cubic Ru1 Te2 [Pa-3], (001) face, 12.8 Å thick film; GGA-PBEsol; E_vac − E_VBM: 4.9 eV
Cl3 Ti1, Pb-on-Ti substitution (PbTi) in a sheet, 1 out of 8; GGA-PBE; E_vac − E_VBM: 5.4 eV
trigonal C2 Ge1 Si2 Sn1 [P3m1], (11-20) face, 7.1 Å thick film; PBE+D3(BJ); E_vac − E_VBM: 4.3 eV
orthorhombic Mo3 O12 W1 [Amm2], sheet, layer number N = 1; HSE (remark: doubtful); E_vac − E_VBM: 9.1 eV
Br2 Mg1, sheet; DFT-LDA; E_vac − E_VBM: 7.4 eV
trigonal Ag1 P2 S6 Sc1 [P-31c], sheet, layer number N = 1; r²SCAN; E_vac − E_VBM: 6.3 eV
orthorhombic Ge1 Sn1 [Pmna], (100) face, 6.4 Å slab, dangling bonds saturated with H; DFT-LDA; E_vac − E_VBM: 4.7 eV
monoclinic Ge3 Se1 Sn2 Te4 [Cm], (010) face, 4.2 Å thick film; GGA-PBEsol (remark: doubtful: the k-mesh, or the interpolation on it, may be too coarse); E_vac − E_VBM: 4.5 eV